Calculated properties

When Al2LuO6Y (No. 123) is calculated with DFT-PBEsol, the computed band gap is 2.90 eV.